Simulation summary

At the r2SCAN level, 4H-SiC (P63mc) with Ga on 6.25% of the C sites (3.0×10²¹ cm⁻³) (periodic array of neutral dopants, site beside 4 Si (hexagonal), at the undoped r2SCAN lattice, a competing form, moved to the site beside 4 Si (quasi-cubic), site symmetry 3m) (remark: not checked against measurements) shows a ΔE relative to the most stable form with 3m site symmetry of 0.07 eV, an average bond length around Ga of 2.128 angstrom, a shortest Ga nearest-neighbor distance of 2.111 angstrom, a max. Ga NN distance of 2.134 angstrom and a Ga off-center displacement of 0.10 angstrom.

According to r2SCAN, 4H-SiC (P63mc) with Al on 1.56% of the C sites (7.6×10²⁰ cm⁻³) (periodic array of neutral dopants, site beside 4 Si (hexagonal), at the undoped r2SCAN lattice, a competing form, moved to the site beside 4 Si (quasi-cubic), site symmetry 3m) (remark: not checked against measurements) has a ΔE relative to the most stable form with 3m site symmetry of 0.00 eV, an average bond length around Al of 2.200 angstrom, a shortest Al nearest-neighbor distance of 2.173 angstrom, a max. Al NN distance of 2.209 angstrom, an Al off-center displacement of 0.05 angstrom and a total magnetic moment per dopant of 1 μB.

According to r2SCAN, 1.3×10²¹ cm⁻³ Bi-doped SiC (polytype 4H, P63mc, C-site dopant fraction 2.78%) (periodic array of neutral dopants, site beside 4 Si (hexagonal), at the undoped r2SCAN lattice, a competing form, moved to the site beside 4 Si (quasi-cubic), site symmetry 3m) (remark: not checked against measurements) has a ΔE relative to the most stable form with 3m site symmetry of 0.07 eV, an average bond length around Bi of 2.342 angstrom, a shortest Bi nearest-neighbor distance of 2.340 angstrom, a max. Bi NN distance of 2.349 angstrom, a Bi off-center displacement of 0.07 angstrom and a total magnetic moment per dopant of 0.19 μB.